First-principles data

As measured, Bi2GeTe4 (R-3m) has a band gap of 0.2 eV (0 K). Within HSE06, Bi2GeTe4 (R-3m) is found to have a computed bandgap energy of 1.00 eV.
Ti₁₂PdAl₃ (P4/mmm) was studied in r2SCAN, where its computed bandgap energy equals 0.00 eV.
GdRhPO (P4/nmm) was studied in HSE06, where its computed bandgap energy equals 0.00 eV.
La3Zn2Si2 (Immm) was studied in r2SCAN, where its computed bandgap energy equals 0.00 eV.
CeEuO₂Br₂ (P4mm) was studied in HSE06, where its computed bandgap energy equals 0.36 eV.
Within HSE06, CeEuF₆ (Fm3̄m) is found to have a computed bandgap energy of 0.11 eV.
MgHgZn₂Se₄ (I4̄2m) was studied in GW (G0W0 from r²SCAN), where its computed bandgap energy equals 2.27 eV.
Within HSE06, Tl3Bi2NpTe6 (C2/m) is found to have a computed bandgap energy of 1.00 eV.